According to TASK, Mo on Al's site near the interface of amorphous Al2O3 on monolayer MoS2 (2.3 Å into the amorphous Al2O3 from interface 1, at a site bonded to 4 O) (remark: one site in one model; the glass itself may hold the carrier; includes a wider rearrangement of the stack; not converged with the cell's size; the same calculation in HSE06 missed its lab check) has a transition level above valence band of monolayer MoS2 (+3/+2) of 0.57 eV.